{"formula": "Nd3Si2O8Cl", "sg": "Pnma", "xc": "r²SCAN", "mean electron effective mass [electron masses]": 1.10}
{"formula": "Ga3Ir2Y2", "sg": "C2/m, #12", "xc": "r²SCAN", "mean Bader basin volume (Y) [Å³]": 15.3, "mean Bader basin volume (Ir) [Å³]": 25.3, "mean Bader basin volume (Ga) [Å³]": 16.9}
{"formula": "Zn3Y3Si2", "sg": "Cmcm, #63", "xc": "r²SCAN", "electrons per atom (filled shells, Y 4d)": 2.3, "band centre from the Fermi level (filled shells, Y 4d) [eV]": -2.00, "electrons per atom (filled shells, Zn 3d)": 9.9, "band centre from the Fermi level (filled shells, Zn 3d) [eV]": -7.45, "electrons per atom (filled shells, Si 3p)": 3.6, "band centre from the Fermi level (filled shells, Si 3p) [eV]": -2.66}
{"formula": "Zn2RaP2", "sg": "I4/mmm, #139", "xc": "r²SCAN", "volume [Å³ per atom]": 22}
{"formula": "Y8GeSi3Se4", "sg": "R-3m, #166", "xc": "r²SCAN", "electrons per atom (filled shells, Si 3p)": 3.3, "band centre from the Fermi level (filled shells, Si 3p) [eV]": -1.32, "electrons per atom (filled shells, Se 4p)": 4.7, "band centre from the Fermi level (filled shells, Se 4p) [eV]": -3.95}
{"formula": "GaZn8", "sg": "I4/mmm, #139", "xc": "r²SCAN", "calculated band gap [eV]": 0.0}
{"formula": "PuNi3-type Fe3Th", "xc": "r²SCAN", "electrons per atom (filled shells, Th 6d)": 3.2, "band centre from the Fermi level (filled shells, Th 6d) [eV]": -2.62, "electrons per atom (filled shells, Th 5f)": 0.6, "band centre from the Fermi level (filled shells, Th 5f) [eV]": -1.60, "electrons per atom (filled shells, Fe 3d)": 6.7, "band centre from the Fermi level (filled shells, Fe 3d) [eV]": -2.57}
{"formula": "EuC2O2N2", "sg": "R3c, #161", "xc": "r²SCAN shifted to the HSE06 gap", "calculated onset above band gap [eV]": 0.00, "onset of direct absorption at 10 per μm [eV]": 2.23, "direct absorption at 589 nm [per μm]": 0.00, "efficiency of an ideal solar cell 0.5 μm thick by direct absorption [%]": 19.2}
{"formula": "La8Si5As", "sg": "I-4, #82", "xc": "r²SCAN", "interband ε2 (3 eV)": 13, "interband ε2 (5 eV)": 7.9}
{"formula": "C30H20Co2N6O8", "sg": "P-1, #2", "xc": "r²SCAN+rVV10", "bulk modulus [GPa]": 18}
{"formula": "TiBaPoO6", "sg": "P-31c, #163", "xc": "HSE", "calculated band gap [eV]": 2.8}
{"formula": "cobaltous sulfide", "sg": "P4/m, #83", "xc": "HSE", "calculated band gap [eV]": 2.5}
{"formula": "Pt4IrTi5", "sg": "P4/mmm, #123", "xc": "r²SCAN", "formation energy [eV per atom]": -1.0}
{"formula": "Ta2TiRa3O9", "sg": "P-1, #2", "xc": "r²SCAN+U", "electrons per atom (filled shells, Ti 3d)": 2.4, "band centre from the valence band top (filled shells, Ti 3d) [eV]": -1.90, "electrons per atom (filled shells, Ta 5d)": 2.4, "band centre from the valence band top (filled shells, Ta 5d) [eV]": -6.23, "electrons per atom (filled shells, O 2p)": 5.0, "band centre from the valence band top (filled shells, O 2p) [eV]": -5.02}
{"formula": "Ga2PtPd2Rh", "sg": "Pmc2_1, #26", "xc": "r²SCAN", "formation energy [eV per atom]": -0.6}
{"formula": "Fe2O(SO4)2·7H2O", "sg": "P-1, #2", "xc": "r²SCAN+U+rVV10", "nearest neighbours (H–O) [Å]": 0.97, "nearest neighbours (S–O) [Å]": 1.45, "nearest neighbours (Fe–O) [Å]": 1.89}